DFT results

MgIrO4 (magnesium iridium oxide) (P21/c) by mBJ → theoretical excess of the least direct gap over the band gap in mBJ 0.00 eV
orthorhombic Co3O8V2 by r²SCAN → largest atomic moment 2.52 μB, magnetisation 0.00 T, lead of parallel spins over the best other order -39 meV per magnetic atom
pyrochlore Cd2O7Ta2 by r²SCAN → static permittivity 118.7
SrZnSe2 (strontium zinc selenide) (Pmn21), (121) surface by r2SCAN+rVV10 → surface energy 0.62 J/m²
HfO4Si (Cmmm) by HSE → theoretical band gap 3.52 eV [experiment: HfO4Si (amorphous): band gap = 6.0 eV]
Al4As4CdSe (R3m) by r2SCAN+rVV10 with independent particles and HSE06's gap, where absorption reaches 1 per μm (remark: by direct transitions alone, 0.32 eV above the indirect gap) → photon energy at which absorption reaches 1 per μm 2.54 eV
Sc4CP2 (Pbam) by r²SCAN → mean ε2 of the transitions between bands from 800 to 2500 nm 9.3, mean absorption of a small sphere in water from 700 to 1350 nm 6.9 μm² per μm³, mean absorption of a small sphere in water from 400 to 700 nm 9.8 μm² per μm³
stannite Cu2GeHgTe4 (102) (I-42m) by r2SCAN+rVV10 → surface energy 0.47 J/m²
YAs3S6 (R-3) by r2SCAN+rVV10 → net moment 0.00 μB per atom
ScTi2N (scandium titanium nitride) (Cmmm) by r2SCAN+rVV10 → bulk modulus 128 GPa
Mg2Al2S5 (magnesium aluminum sulfide) (P-3m1) by r2SCAN+rVV10 → volume 19.9 Å³ per atom
calcite-type BO3Sc by HSE → energy of formation -3.18 eV per atom
Gd2Co7B3 (gadolinium cobalt boride) (P6/mmm) by r²SCAN → density 9.04 g/cm³, energy above competing phases 38 meV/atom, cohesive energy 5.26 eV/atom, states at Fermi level 0.47 per eV per atom
Zr10In3Bi3 (P-62m) by r²SCAN → shear modulus 46 GPa, Young's modulus 119 GPa
YAlGeO5 (Pbam) by r²SCAN → energy above competing phases 16 meV/atom, cohesive energy 6.22 eV/atom
defect chalcopyrite Ga2S4Zn (I-4) by HSE → theoretical band gap 3.60 eV
Li2O4SiSr (P3121) by r2SCAN+rVV10 → net moment 0.00 μB per atom
intermetallic MnFe3 (Pm-3n) by r²SCAN → largest atomic moment 3.24 μB, magnetisation 1.14 T, size of the spin polarisation at Fermi level 45 %, lead of parallel spins over the best other order -63 meV per magnetic atom
AgAuF4 (silver gold fluoride) (I4/mcm), (100) surface by r²SCAN → ionization potential 7.28 eV
AsCdInS (R3m) by Boltzmann equation in the hybrid HSE06 → share of the lattice thermal conductivity that is tunnelling between modes at 300 K by the Boltzmann equation in HSE06 0.47 %, ratio of the best direction's lattice thermal conductivity to the worst's at 300 K by the Boltzmann equation in HSE06 1.02, lattice thermal conductivity in its worst direction at 300 K by the Boltzmann equation in HSE06 14.61 W/(m K), mean width of the phonons, as a share of their frequency, at 300 K by the Boltzmann equation in HSE06 1.19 %, mean lattice thermal conductivity in HSE06 at 300 K 14.71 W/(m K)
Nb2NiAl3 (R-3m) by r2SCAN+rVV10 → net moment 0.00 μB per atom
In4SnS8 (indium tin sulfide) (R3m) by perturbation theory (r2SCAN) → electronic permittivity, as AMSET was given it 6.5
Sb3ScTe6 (R-3m) by AMSET without the carriers' screening of phonons (r2SCAN's bands fitted to HSE06's, with spin-orbit coupling) → mobility of electrons at 900 K by AMSET 14 cm²/(V s), peak power factor with electrons at 900 K by AMSET 19.7 μW/(cm K²), Seebeck coefficient with 10¹⁹ electrons per cm³ at 900 K by AMSET -460 μV/K, peak figure of merit with electrons at 900 K for an assumed lattice 1.09, mobility of electrons at 900 K by AMSET along the second-best axis 21 cm²/(V s), rate at which polar phonons scatter electrons in the pure crystal at 900 K 174.0 per ps
Mg3SSe2 (P-3m1) by r2SCAN+rVV10 → energy of formation -1.54 eV per atom